DFT results

| Formula | System | Method | Remark | ⁷¹Ga C_Q [MHz] |
|---|---|---|---|---|
| InGaZnO<sub>4</sub> (amorphous, low density, 4.75 g/cm³) | Ga atom (bonded to 4 O; 2.42 Å from the defect) at interstitial H (charge +1; as a hydroxyl; nearest metals Ga at 2.4 Å, Zn at 2.5 Å, Zn at 2.7 Å, Zn at 2.7 Å and Zn at 3.2 Å) | HSE06 on r²SCAN geometries | such values missed their lab check; a learned potential made the glass; the sign means little, as η is near 1 | -18.8 |